| Compound | Space group | Case | Functional | Remark | Result |
|---|---|---|---|---|---|
| cubic Cu | Fm-3m, no. 225 | free-standing (111) slab, 0.62 nm thick,, slab of 3 atomic layers, ordered O adlayer (9 atoms/nm²) on the top surface | PBEsol on rescaled r2SCAN geometries | this method missed its lab check on elements' work functions | average work function of the top and bottom surfaces 5.83 eV |
| bare (110) face of molybdenum | - | inhibitor layer of 1-hexyne (bound by BuCCH → C6H9* + ½ H2), in-plane cell area 1.54 nm², areal density of 0.7 molecules/nm² | r2SCAN+rVV10 | - | work function 4.28 eV |